First-principles data

With PET-OMat-S (machine-learned potential), we obtain for Nb3W4Mo (P4/mmm) a G_Hill of 78.85 GPa, a polycrystalline Young's modulus (Hill) of 213.1 GPa, a c11 of 382.5 GPa, a c12 of 170.1 GPa, a c13 of 168.4 GPa and a c33 of 375.8 GPa.
With r²SCAN, we obtain for HfPtS3Te (P3m1) a hole conductivity effective mass (directional harmonic mean) of 1.530 mₑ.
Calculations on CdNaCs2F6 (Fm-3m) with SevenNet-0 (machine-learned potential) yield a G_Hill of 14.67 GPa, a polycrystalline Young's modulus (Hill) of 37.98 GPa, an isotropic Poisson ratio (VRH) of 0.295, a polycrystalline longitudinal elastic wave velocity vl of 3.374 km/s, a polycrystalline shear wave velocity of 1.821 km/s and a Debye temperature from elastic wave velocities of 225.4 K.
With GGA-PBEsol, we obtain for GaAgZn2Sr (I4mm) (on the lattice of SrZn2InGa) a ρ0λ along c of 14.77 10⁻¹⁶ Ω m².
Calculations on PbFr2Cl4 (I4/mmm) with HISS yield a V/N of 40.4 A^3/atom.
With HSE03+SOC, we obtain for Nb3TaAs2P2 (Cm) (-2.4% biaxial strain in the (001) plane) a V/N of 16.0 A^3/atom.
Calculations on B3N2As (I-4m2) (at 7.5 GPa) with HSE12s yield a theoretical E_gap of 1.60 eV.
With LAK, we obtain for SnAu2Ti (P4/mmm) a V/N of 19.2 A^3/atom.
Calculations on CuPtMg4 (I422) with r²SCAN (remark: doubtful) yield an electronic DOS in a window of about ±0.2 eV centered on the Fermi energy of 0.411 states/eV per atom.
With optB88-vdW, we obtain for MgCaSrN6C6O6 (R3) a formation enthalpy of -1.37 eV/atom.
Calculations on Ru7Nb (Fmm2) with TM yield a V/N of 14.0 A^3/atom.
With SOGGA11, we obtain for InNbMg2 (P4/mmm) a bulk modulus of 68 GPa.
Calculations on Hg4SeS3 (Amm2) with r²SCAN yield a V/N of 28.3 A^3/atom.
With r²SCAN, we obtain for CdMgGe2P3As (P1) (+4.5% uniaxial strain along [010]) a lowest optical-branch frequency at the BZ center (negative for an imaginary mode) of 74.68 cm-1, a direction-averaged optical dielectric constant of 10.20 and a n∞ (orientational average) of 3.193.
Calculations on Nb3Ta3As3Sb2P (C2) (-2.25% biaxial strain in the (001) plane, other dimensions held) with r²SCAN yield a mean NN distance of 2.573 Å, a shortest center-to-vertex distance in the Nb coordination polyhedron of 2.570 Å and a longest Nb bond length in the first coordination shell of 2.718 Å.
Calculations on MgCu2SiSe4 (Pmn21) with DFT-LDA (remark: doubtful: it includes the strain energy of another functional's geometry) yield a formation enthalpy of -0.52 eV/atom.
Calculations on SnMg2SiO6 (R3) with PET-OMAD-S (machine-learned potential) yield a bulk modulus of 164 GPa.
Calculations on GaN (P63/mmc) with revPBE0 yield a theoretical lowest direct band-gap energy E_dir of 3.772 eV. Measurements on GaN (2H, P63mc) find a band gap of 3.39 eV (300 K).
With GGA-PBEsol, we obtain for rhombohedral LaAlO3 (R-3c) (-1.2% uniaxial strain along [1-100]) a lowest optical-branch frequency at the BZ center (negative for an imaginary mode) of 48.43 cm-1, a mean phonon thermal conductivity κph at a temperature of 300 K of 9.121 W/(m·K) and a κl,avg (300 K, no isotope scattering) of 9.129 W/(m·K). Experiment gives unstrained LaAlO3 (R-3c) a thermal conductivity of 0.32 W/(cm K) (single crystal, substrate at superconducting YBCO bolometer operating temperature).
With HISS+SOC, we obtain for ScBiSeTe2 (R-3m) (remark: doubtful: the gap is so narrow that the bands may be crossed or inverted) a theoretical E_gap of 0.04 eV.
With GGA-PBEsol, we obtain for Ba2SrAg (P4mm) (on the lattice of Ba2SrZn) a basal-plane ρλ of 25.22 10⁻¹⁶ Ω m² and a ρ0λ along c of 32.16 10⁻¹⁶ Ω m².
Calculations on InWZr2 (P4/mmm) with MS-PBEl yield a V/N of 20.4 A^3/atom.
With PET-OMAD-S (machine-learned potential), we obtain for BiCu2KCl6 (R-3) a bulk modulus of 17 GPa.
Calculations on SnGe5 (P3m1) (at 6 GPa) with MS-B86bl yield a V/N of 23.1 A^3/atom.
With r²SCAN, we obtain for NbW (Fd-3m) an electronic DOS in a window of about ±0.2 eV centered on the Fermi energy of 0.687 states/eV per atom, a Fermi-surface average of vF of 6.899 10⁵ m/s, an orientationally averaged unscreened plasma frequency of 7.979 eV and a ⟨ρλ⟩ (orientational average) of 6.718 10⁻¹⁶ Ω m².
With GGA-PBEsol, we obtain for Hf5Ru3 (P4/mmm) a bulk modulus of 175 GPa.
With LAK, we obtain for CoCaLiH6 (F-43m) a V/N of 8.8 A^3/atom.
With MS-PBEl, we obtain for CaBaN4 (C2) (-2% biaxial strain in the (001) plane) a V/N of 15.7 A^3/atom.
Calculations on AlIn2ScN4 (P2/m) with PET-OMAD-S (machine-learned potential) yield a bulk modulus of 202 GPa.
Calculations on Si3C (Imm2) (on the lattice of Ge3C) with DFT-LDA yield an electronic DOS in a window of about ±0.2 eV centered on the Fermi energy of 0.103 states/eV per atom.
With rVV10, we obtain for AlSbSe3 (C2/m) a lowest optical-branch frequency at the BZ center (negative for an imaginary mode) of 31.83 cm-1.
Calculations on Cd4MgS5 (R3m) with optB88-vdW yield a V/N of 25.2 A^3/atom.